{"formula": "Cu", "sg": "Fm-3m, no. 225", "case": "ordered alloy with Y substituting for 1 of 16 Cu atoms, Cu15Y, no net charge, symmetry Im-3m, stretched along [110], other stresses zero", "xc": "r2SCAN", "length of the most stretched Cu–Cu bond at 0% tensile strain [Å]": 2.492, "length of the most stretched Cu–Cu bond at 1% tensile strain [Å]": 2.525, "length of the most stretched Cu–Cu bond at 2.5% tensile strain [Å]": 2.575, "length of the most stretched Cu–Cu bond at 3.8% tensile strain [Å]": 2.619, "length of the most stretched Cu–Cu bond at 4.4% tensile strain [Å]": 2.642, "length of the most stretched Cu–Cu bond at 5% tensile strain [Å]": 2.665}